DFT results

PET-MAD-S 1.6 (machine-learned potential) predicts that HgTlF6 (P-1) (remark: doubtful: it includes the strain energy of another functional's geometry) has a ΔH_f of -1.6 eV atom⁻¹.

PBEsol gives BaMo3Se3 (P63/m) an electronic DOS in a window of about ±0.4 eV centered on the Fermi energy of 0.517 states/eV per atom.

HSEsol predicts that ordered LaCo2Si0.5Ge0.5N (Amm2) has a magnetic moment of 0.8 μ_B/atom.

r2SCAN predicts that the Sc4RuZn(110) surface (P4/mmm) (9.1 Å thick layer) has a surface energy σ of 1.5 J/m2.

r2SCAN predicts that the (100) surface of YbFe2Ge2 (I4/mmm) (7.7 Å film) (remark: doubtful: it includes the strain energy of another functional's geometry) has a surface energy σ of 1.4 J/m2.

r2SCAN+rVV10 gives a neutral Tl monovacancy (site 1 of 2) in Tl6SI4 (P4/mnc) (cell size N_atoms = 44) (remark: doubtful) a net μ_spin per cell of 0.500 Bohr magnetons and a max. atomic spin moment m_s of 0.146 Bohr magnetons.

HSE06 gives Hf substituting for Nb in VNb2TaC4 (P4/mmm) (1 in 8) (remark: doubtful: it includes the strain energy of another functional's geometry) an energy of substitution of -0.7 eV.

r2SCAN+SOC gives Au3Cu (Pmmn) an electronic DOS in a window of about ±0.2 eV centered on the Fermi energy of 0.297 states/eV per atom.

PBEsol predicts that Cr substituting for Mo (site 1 of 2) in δ-MoN (P63mc) (1 in 16) has an electronic DOS in a window of about ±0.4 eV centered on the Fermi energy of 0.426 states/eV per atom.

r2SCAN+SOC gives Ti2Ta3Si4 (P2_1/c) (remark: doubtful: it includes the strain energy of another functional's geometry) a ΔH_f of -0.7 eV atom⁻¹.

HSE06 gives a two-dimensional crystal of ordered MoS1.25Se0.5Te0.25 (remark: doubtful) an ionization potential of 5.7 eV.

LDA gives the Zr2Co2Al(010) surface (Immm) (10.4 Å thick layer) a work function φ of 4.5 eV.